- MnAu8Ga2 (space group C2/m): r2SCAN electrons per atom (filled shells, Ga 4p) 2.5, band centre from the Fermi level (filled shells, Ga 4p) -4.43 eV
- Co2Ru2Ir5 (space group P-1): r2SCAN electrons per atom (filled shells, Co 3d) 7.7, band centre from the Fermi level (filled shells, Co 3d) -2.54 eV, electrons per atom (filled shells, Ru 4d) 7.2, band centre from the Fermi level (filled shells, Ru 4d) -3.27 eV, electrons per atom (filled shells, Ir 5d) 7.8, band centre from the Fermi level (filled shells, Ir 5d) -3.90 eV